DFT results

tetragonal YSc2InN4 (100) surface [I4/mmm], 4.6 Å slab / RPBE / electron affinity χ 1.7 eV
trigonal ordered CdS0.5Se0.5 [P3m1], neutral cadmium-site vacancy (next to 1 S and 3 Se), 36 atoms per supercell, pure elements as reference / r²SCAN / formation enthalpy 3.9 eV